First-principles data

sigma-5 (310)[001] symmetric tilt grain boundary in fcc Au with S impurity, one solute atom per 0.54 nm² | PBEsol (remark: the same calculation in r2SCAN missed its lab check) | impurity segregation energy from substitutional solution in bulk gold, energetically most favourable site (negative if bound): -0.96 eV